RPBE//rev-vdW-DF2 gives the step RhF6* + Zn* → RhF5* + ZnF* on Rh(111) with a preadsorbed Zn coverage of 15.9 nm⁻² (cell cross-section 1.01 nm^2) (remark: it may split as it lands; the barrier may be too low, as DFT didn't follow the whole path; a lower minimum lies just before the saddle; DFT didn't follow the whole path; the top lies below the separated reactants or products) an activation barrier from reactants adsorbed at infinite separation of -0.24 eV.

rev-vdW-DF2 gives the reaction Hf(N(CH3)2)3N* + H* → Hf(N(CH3)2)2N* + HN(CH3)2* on Hf/N-terminated HfN(100) (remark: this method missed its lab check; a much lower path may exist) an activation barrier from reactants adsorbed at infinite separation of 2.12 eV.

rev-vdW-DF2 gives the reaction Ru(acac)2(CO)2* + O* → Ru(CH3C(O)CHC(CH2)O)(acac)(CO)2* + OH* on Ru(0001) precovered with 5.0 O per nm² (1.59 nm² cell, acac: acetylacetonate) (remark: this method missed its lab check on clean surfaces' barriers) an activation barrier from reactants adsorbed at infinite separation of 1.00 eV.

optB88-vdW//rev-vdW-DF2 gives the reaction Mo((CH3)3CN)2(N(CH3)2)2* + H* → Mo((CH3)3CN)2(N(CH3)2)* + HN(CH3)2* on Mo(321) precovered with 7.8 H per nm² (cell cross-section 1.67 nm^2) (remark: the same calculation in rev-vdW-DF2 missed its lab check on clean surfaces' barriers; the barrier may be too low, as DFT didn't follow the whole path; DFT didn't follow the whole path) an activation barrier from reactants adsorbed at infinite separation of 1.38 eV.

rev-vdW-DF2 gives the reaction NiCl2* + SiI3* → NiCl* + SiClI3* on Ni/Si-terminated NiSi(010) (axes b < a < c) (remark: this method missed its lab check; an adsorbate has partly split; a reactant or product has no intact minimum; further bonds break past the saddle) an activation barrier from reactants adsorbed at infinite separation of 0.27 eV.